At the LAK + Boltzmann transport with a constant mean free path level, HfCuGe2 in P4/nmm (r2SCAN structure) (remark: not checked against measurements) shows a [ρ(B) − ρ(0)]/ρ(0) (orbital, B ⊥ J, mean of three axes, Bλ = 100 T nm) of 2.0 %, a [ρ(B) − ρ(0)]/ρ(0) (orbital, B ⊥ J, mean of three axes, Bλ = 1000 T nm) of 57 %, an orbital magnetoresistance with field parallel to current (average of three axes, B times mean free path = 100 T nm) of 1.3 % and an orbital magnetoresistance with field parallel to current (average of three axes, B times mean free path = 1000 T nm) of 30 %.

At the HSE06 + Boltzmann transport with a constant mean free path level, cubic HgZr3 in Pm-3n (DFT-r2SCAN optimised crystal structure) (remark: not checked against measurements) shows a [ρ(B) − ρ(0)]/ρ(0) (orbital, B ⊥ J, mean of three axes, Bλ = 100 T nm) of 2.2 %, a [ρ(B) − ρ(0)]/ρ(0) (orbital, B ⊥ J, mean of three axes, Bλ = 1000 T nm) of 40 %, an orbital magnetoresistance with field parallel to current (average of three axes, B times mean free path = 100 T nm) of 1.5 % and an orbital magnetoresistance with field parallel to current (average of three axes, B times mean free path = 1000 T nm) of 20 %.

According to PBEsol + Boltzmann transport with a constant mean free path, Y2Ni2In in P4/mbm (r2SCAN structure) (remark: not checked against measurements) has a [ρ(B) − ρ(0)]/ρ(0) (orbital, B ⊥ J, mean of three axes, Bλ = 100 T nm) of 3.0 %, a [ρ(B) − ρ(0)]/ρ(0) (orbital, B ⊥ J, mean of three axes, Bλ = 1000 T nm) of 65 %, an orbital magnetoresistance with field parallel to current (average of three axes, B times mean free path = 100 T nm) of 1.1 % and an orbital magnetoresistance with field parallel to current (average of three axes, B times mean free path = 1000 T nm) of 15 %.

At the LAK + Boltzmann transport with a constant mean free path level, hexagonal AuYGe in P6_3mc (DFT-r2SCAN optimised crystal structure) (remark: not checked against measurements) shows a [ρ(B) − ρ(0)]/ρ(0) (orbital, B ⊥ J, mean of three axes, Bλ = 100 T nm) of 2.6 %, a [ρ(B) − ρ(0)]/ρ(0) (orbital, B ⊥ J, mean of three axes, Bλ = 1000 T nm) of 110 %, an orbital magnetoresistance with field parallel to current (average of three axes, B times mean free path = 100 T nm) of 0.48 % and an orbital magnetoresistance with field parallel to current (average of three axes, B times mean free path = 1000 T nm) of 7.9 %.

According to HSE06 + Boltzmann transport with a constant mean free path, TlMo3Te3 in P63/m (r2SCAN structure) (remark: not checked against measurements; without dispersion, so weakly bound layers or chains may lie too far apart; its Fermi surface is small, so slight doping could change this greatly; this method found a gap on its coarse mesh, which may be false) has a [ρ(B) − ρ(0)]/ρ(0) (orbital, B ⊥ J, mean of three axes, Bλ = 100 T nm) of 0.72 %, a [ρ(B) − ρ(0)]/ρ(0) (orbital, B ⊥ J, mean of three axes, Bλ = 1000 T nm) of 56 %, an orbital magnetoresistance with field parallel to current (average of three axes, B times mean free path = 100 T nm) of 0.48 % and an orbital magnetoresistance with field parallel to current (average of three axes, B times mean free path = 1000 T nm) of 30 %.

At the HSE06 + Boltzmann transport with a constant mean free path level, tetragonal TlTe in I4/mcm (DFT-r2SCAN optimised crystal structure) (remark: not checked against measurements; without dispersion, so weakly bound layers or chains may lie too far apart) shows a [ρ(B) − ρ(0)]/ρ(0) (orbital, B ⊥ J, mean of three axes, Bλ = 100 T nm) of 3.5 %, a [ρ(B) − ρ(0)]/ρ(0) (orbital, B ⊥ J, mean of three axes, Bλ = 1000 T nm) of 55 %, an orbital magnetoresistance with field parallel to current (average of three axes, B times mean free path = 100 T nm) of 1.7 % and an orbital magnetoresistance with field parallel to current (average of three axes, B times mean free path = 1000 T nm) of 15 %.

According to r2SCAN + Boltzmann transport with a constant mean free path, tetragonal Ni2MgLa2 in P4/mbm (DFT-r2SCAN optimised crystal structure) (remark: not checked against measurements) has a [ρ(B) − ρ(0)]/ρ(0) (orbital, B ⊥ J, mean of three axes, Bλ = 100 T nm) of 2.2 %, a [ρ(B) − ρ(0)]/ρ(0) (orbital, B ⊥ J, mean of three axes, Bλ = 1000 T nm) of 46 %, an orbital magnetoresistance with field parallel to current (average of three axes, B times mean free path = 100 T nm) of 1.3 % and an orbital magnetoresistance with field parallel to current (average of three axes, B times mean free path = 1000 T nm) of 25 %.

According to PBEsol + Boltzmann transport with a constant mean free path, cubic Ga2Ni6Y3 in Im-3m (DFT-r2SCAN optimised crystal structure) (remark: not checked against measurements) has a [ρ(B) − ρ(0)]/ρ(0) (orbital, B ⊥ J, mean of three axes, Bλ = 100 T nm) of 4.8 %, a [ρ(B) − ρ(0)]/ρ(0) (orbital, B ⊥ J, mean of three axes, Bλ = 1000 T nm) of 97 %, an orbital magnetoresistance with field parallel to current (average of three axes, B times mean free path = 100 T nm) of 2.6 % and an orbital magnetoresistance with field parallel to current (average of three axes, B times mean free path = 1000 T nm) of 29 %.